Calculated properties

r2SCAN meta-GGA gives hexagonal TiC8 (P6/mmm, No. 191) a calculated band gap of 0.0 eV. DD-RSH-CAM with spin-orbit coupling gives Ra2SiO4 (P-3m1) a calculated band gap of 6.4 eV. DD-r2SCANH with spin-orbit coupling predicts that trigonal BaTaNbO6 (P3, No. 143) has a calculated band gap of 6.7 eV. HSE06 hybrid DFT gives orthorhombic KICl2 (Pnma, No. 62) a calculated band gap of 3.3 eV. r2SCAN meta-GGA gives hexagonal Nb15Si4N21 (P-6m2, No. 187) a calculated band gap of 0.0 eV. r2SCAN+rVV10 gives cubic Pb4AsSe3 (Pm-3m, No. 221) a calculated band gap of 0.0 eV. HSE06 hybrid DFT predicts that MoB2S4 (P-6m2) has a calculated band gap of 2.0 eV. r2SCAN+U gives β-CrPO4 (Cmcm, No. 63) a calculated band gap of 2.8 eV. HSE06 hybrid DFT predicts that orthorhombic Ce2O2Se (Pnnm, No. 58) has a calculated band gap of 2.6 eV. HSE06 hybrid DFT predicts that ZrSnSi2Se6 (R3) has a calculated band gap of 1.6 eV. r2SCAN+rVV10 gives rhombohedral BeTiO3 (R-3c, No. 167) a calculated band gap of 2.9 eV. r2SCAN+rVV10 predicts that tetragonal Mg6Zr2Zn (I4/mmm, No. 139) has a calculated band gap of 0.0 eV. GW (G0W0@r2SCAN) gives triclinic SiB8O8F12 (P1, No. 1) a calculated band gap of 13.3 eV. G0W0 with spin-orbit coupling gives cubic Mg3BeTe4 (P-43m, No. 215) a calculated band gap of 3.8 eV. HSE06 hybrid DFT predicts that monoclinic Pb3In2S6 (C2/m, No. 12) has a calculated band gap of 1.0 eV. HSE06+D3 gives tetragonal Ba3MgCd5As6 (I-4m2, No. 119) a calculated band gap of 0.4 eV. HSE06 hybrid DFT gives rhombohedral SrGa2Si2As2 (R-3m, No. 166) a calculated band gap of 0.7 eV. r2SCAN meta-GGA predicts that tetragonal LaGaN2 (P4/nmm, No. 129) has a calculated band gap of 0.0 eV. HSE06 hybrid DFT gives rhombohedral Ir2Si3S3 (R-3, No. 148) a calculated band gap of 1.8 eV. HSE06 hybrid DFT predicts that rhombohedral In2S3 (R3m, No. 160) has a calculated band gap of 2.0 eV. Experimentally, In2S3 (β, I41/amd) has a band gap of 2.1 eV (indirect). DD-r2SCANH with spin-orbit coupling predicts that Zn2SnSiN4 (Pmn21) has a calculated band gap of 3.0 eV. r2SCAN+rVV10 gives trigonal In2Sb2Te5 (P-3m1, No. 164) (remark: without spin-orbit coupling) a calculated band gap of 0.4 eV. HSE06 hybrid DFT predicts that orthorhombic Cs2Pd3Te4 (Fmmm, No. 69) has a calculated band gap of 1.3 eV. G0W0 with spin-orbit coupling gives monoclinic NaLiCa4Sb2O2 (P2/m, No. 10) a calculated band gap of 2.2 eV.